When a neutral Pt vacancy (next to 10 Pt and 2 W) in Pt₅W (#155) (24-atom cell, W-rich) is calculated with PET-OMat-S (machine-learned potential), the E_f is 0.89 eV.